First-principles data

non-crystalline Ga-Zn oxide of metal composition Ga:Zn = 2:1, O atom (bonded to 2 Ga and 1 Zn; 3.24 Å from the defect) at an O vacancy (charge 0; the missing O was bonded to 2 Ga and 1 Zn; nearest metals Ga at 1.4 Å, Ga at 1.7 Å, Zn at 2.1 Å, Ga at 3.5 Å and Ga at 3.8 Å) by HSE06 on r²SCAN geometries (remark: such values missed their lab check; a learned potential made the glass) => ¹⁷O quadrupole coupling C_Q (eQV_zz/h) 3.27 MHz
bare hex-La₂O₃(0001), ordered monolayer of the sulfonic acid C18H38O3S (R-SO3H → RSO3* + H*, R = octadecyl, H* on a surface anion), grafting density 2.99 molecules/nm², 2 per simulation cell by r²SCAN+rVV10 on rev-vdW-DF2 geometries (remark: this kind of calculation missed its lab check; such changes were mostly too negative; includes a rearrangement of the surface) => WF shift vs. uncoated substrate (flat-band vacuum-level step) -0.82 eV
h-BN in P63/mmc, C on N's site, net spin 1 μB at charge 0 and 0 μB at charge -1 by DD-r²SCAN => mass-weighted atomic displacement between the relaxed 0 and -1 charge states 0.42 amu^½ Å, maximum ionic displacement between the 0 and -1 charge states 0.05 Å
O/Pd(111) with 5.1 O atoms nm⁻² adsorbed on the originally clean surface, surface area of 0.79 nm² per cell by r²SCAN+rVV10 (remark: a rebuilt layer, which a real surface needn't reach; from a provisional projection; its electronic state is in doubt; r2SCAN+rVV10's magnetism here may be an artefact) => average back-bond ICOHP to Pd before surface modification (bonds that stay intact, surface Pd that receives 1 added O) -0.91 eV, mean ICOHP of the intact Pd–Pd back bonds after modification, for surface Pd bonded to 1 added O -0.85 eV
non-crystalline In-Zn oxide of metal composition In:Zn = 1:3, Zn atom (bonded to 4 O; 2.64 Å from the defect) at an O vacancy holding one H (charge +1; as H on metal; the missing O was bonded to 1 In and 3 Zn; nearest metals Zn at 1.8 Å, In at 2.1 Å, Zn at 2.5 Å, Zn at 2.6 Å and Zn at 2.9 Å) by LAK on r²SCAN geometries (remark: such values missed their lab check; a learned potential made the glass) => C_Q (e²qQ/h) of ⁶⁷Zn 30.2 MHz
isolated Cl adatom on Al(100) by r²SCAN+rVV10 (remark: this method missed its lab check on barriers) => adatom migration barrier for hopping in the most favorable direction 0.049 eV
amorphous 3:2:1 indium-gallium-zinc oxide, In atom (with a share of the trapped electrons; neighbours O at 2.17, 2.24, 2.26, 2.27 and 2.31 Å; nearest metal In at 3.09 Å; 1.74 Å from the defect) at an O vacancy (charge 0; the missing O was bonded to 2 In and 1 Ga; nearest metals In at 1.7 Å, In at 1.9 Å, Ga at 2.6 Å, Ga at 3.1 Å and Ga at 3.4 Å) by LAK ΔSCF on r²SCAN geometries (remark: not checked against measurements; a learned potential made the glass) => In 3d XPS binding energy shift vs. the mean over In atoms in the defect-free film -0.63 eV
Ge dangling bond back-bonded to three Ge atoms near the SiO₂/Ge(001) interface, 1.1 Å into the Ge from interface 2, total charge 0, reaction: Ge• + H2O → Ge-OH + H by RPBE (remark: one path at one site in one model; the released atom ends up bonded, not free; a higher saddle may be missing; not checked against measurements) => relative energy of the transition state (zero: separated neutral dangling bond and H₂O gas molecule) 1.86 eV
monoclinic Ga₂O₃, vacancy on the O sublattice next to a S atom occupying an O lattice site, O sites: CN = 3 to Ga, d_avg = 1.91 Å, and CN = 3 to Ga, d_avg = 1.87 Å, M = 1 μB (q = +1), 0 μB (q = 0), metastable at q = +1 by HISS + one-dimensional multiphonon theory with HSE06 coupling (remark: one charge is never the lowest (negative U); other routes probably dominate; such values missed their lab check badly, and real capture can be far faster) => direct multiphonon-emission cross section for conduction-band electron capture at 300 K, q = +1 4e-16 cm²
ZnTe:Br (F-43m, N_Br = 5.6×10²⁰ cm⁻³, 3.12% of Te sites), periodically repeated neutral dopants, r2SCAN+rVV10 lattice constants of the pristine host, site symmetry -43m by r2SCAN (remark: not checked against measurements) => average first-shell distance around bromine 2.714 Å, shift of Br away from its nominal lattice site 0.00 Å, average bond length of the replaced host atom before doping 2.633 Å
gaseous Sb(tBu)Cl, name: (tert-butyl)chloroantimony by ωB97M-V//ωB97X-D3(BJ) (remark: not checked against measurements) => ionization energy (adiabatic) 7.62 eV
Hf(CH₃O)₄ + CH₃SH → Hf(CH₃O)₃(CH₃S) + CH₃OH TS (protolysis, gas phase), on the S = 0 spin surface by ωB97X-D3(BJ) => magnitude of the imaginary wavenumber 960 cm-1, Hirshfeld fragment charge (first reactant) 0.01 e
wurtzite GaN, B atom occupying a Ga lattice site next to an As atom occupying a N lattice site, charge +1, spin 1/2, about Cs symmetry, nucleus: As with 1 B at 2.22 Å and 3 Ga at 2.30 to 2.31 Å, part of the defect and with the most spin by DD-PBE0 on HSE06 geometries => CQ(⁷⁵As) 232 MHz, spin density integrated over the atom's Voronoi cell 0.360 electrons
transition state 1 of aqueous Ge-Si bond cleavage in GeH₃-SiH₃, modelling SiGe, by OH⁻ as the attacking anion with N(CH₃)₄⁺ as the cation, 3 further explicit waters, etchant at 1 mol/L, its parts already together, direct path with no adduct; at this point: Ge-O forms and Ge-Si breaks by ωB97M-V/SMD//B3LYP-D4 => Ge–Si(leaving group) Wiberg bond index 0.33, partial charge on the central Ge from IAO population analysis 0.69 e, IAO-derived partial atomic charge on the Si being displaced -0.19 e, Wiberg bond index (WBI) for the incipient Ge–O bond 0.57
gaseous RuF3(NH2), name: amidotrifluororuthenium by G0W0@ωB97X-D3(BJ)//ωB97X-D3(BJ) (remark: not checked against measurements; a ground state's spin is unsure) => BE of occupied level 13 (levels counted from the highest, degeneracies grouped) 15.0 eV, BE of occupied level 14 (levels counted from the highest, degeneracies grouped) 15.0 eV, BE of occupied level 15 (levels counted from the highest, degeneracies grouped) 15.4 eV, BE of occupied level 16 (levels counted from the highest, degeneracies grouped) 16.0 eV, BE of occupied level 17 (levels counted from the highest, degeneracies grouped) 16.4 eV, BE of occupied level 18 (levels counted from the highest, degeneracies grouped) 16.6 eV
OSr in No. 225, mode I cleavage on (100), separated between two adjacent mixed Sr–O layers, originally 2.58 Å apart by r2SCAN (remark: on a k-mesh that may miss the band edges) => computed Eg with the two halves rigidly pulled apart by 1.4 Å 3.25 eV, computed Eg with the two halves rigidly pulled apart by 1.9 Å 2.92 eV, computed Eg with the two halves rigidly pulled apart by 2.6 Å 2.68 eV, computed Eg with the two halves rigidly pulled apart by 3.6 Å 2.63 eV
MgO in No. 225, Sc atom occupying a Mg lattice site next to a B atom occupying a Mg lattice site, ground-state structure at each charge state q by HSE06 (remark: not checked against measurements) => minimum principal component of the elastic dipole tensor for q = 0 (positive = expansive) 1.2 eV, intermediate principal elastic dipole component, charge 0 (sign convention: positive = expansive) 12.2 eV, largest principal value of the elastic dipole tensor in charge state 0 (positive for lattice expansion) 20.7 eV
Zr diffusion in bulk fcc Rh by r2SCAN (remark: this method missed its lab check) => relative stability of substitutional Zr (energy above the lowest-energy Zr state there) 0.00 eV, relative stability of the Zr_Rh–V_Rh pair (energy above the most stable Zr state there) 1.65 eV
diffusion of the B interstitial or interstitialcy along the Σ3 (111)[1-10] symmetric tilt grain boundary in diamond-cubic Si, charge +1 by PBEsol (remark: not checked against measurements; no finite-size charge correction; not relaxed in its magnetic state) => migration activation energy Ea,m parallel to [11̄0] 1.04 eV, migration activation energy Ea,m parallel to [112̄] 1.04 eV, migration barrier along the easiest direction, referenced to bulk -0.09 eV
AgCl(100) facet, reaction Ag(CO)* + Cl* → Ag vacancy + AgCl(CO)(g) at a top Ag atom (originally bonded to 4 Cl), surface area of 1.81 nm² per cell by RPBE//r²SCAN+rVV10 (remark: not checked against measurements; the whole slab distorted, so it may not be the real surface) => desorption energy of the etching product -0.10 eV
zinc blende Zn0.67Mg0.33O with Ca on 8.33% of the cation sites, stress-free, one quasi-random Zn28Mg16Ca4O48 cell by HSE06 on r²SCAN+rVV10 geometries (remark: not checked against measurements) => ΔE relative to wurtzite 35.5 meV per formula unit
Si-on-Al substitutional defect near the amorphous Al₂O₃/amorphous InGa₃Zn₂O₈ heterointerface, at a depth of 5.0 Å in amorphous Al₂O₃ from interface 2, 5-fold coordinated by O by TASK (remark: one site in one model; shallow levels aren't counted) => charge state stable throughout the band gap of amorphous InGa₃Zn₂O₈ 1 e
Mo in Im-3m, ordered alloy with Ir on 1 of 16 Mo sites, neutral Mo15Ir cell of symmetry Pm-3m, in tension along [100], other stresses relaxed by r2SCAN (remark: not checked against measurements; earlier instabilities weren't tested) => ideal tensile strength (ITS, first local maximum in true stress) 25.3 GPa, engineering tensile strain at peak stress 12.5 %, change in ideal tensile strength relative to the pure host -19.8 %
OH-terminated α-quartz SiO₂(0001) (geminal silanols, 9.7 OH/nm²), etch step (*O)2SiCl2 + HCl(g) + H2O(g) → (*O)SiCl3 + *OH + H2O(g) (HCl breaking the Si-O back bond, with H2O as the proton's relay), simulation cell of 1.44 nm² by transition-state theory on rev-vdW-DF2//r²SCAN+rVV10 (remark: r2SCAN+rVV10 missed its lab check on barriers; a lower path may exist; a proton is already shared or passed in the adsorbed state) => log10 of the forward rate constant (s⁻¹) at 25 °C, starting from the adsorbed reactant -24.8, log10 of the forward rate constant (s⁻¹) at 250 °C, starting from the adsorbed reactant -9.4, log10 of the forward rate constant (s⁻¹) at 600 °C, starting from the adsorbed reactant -1.1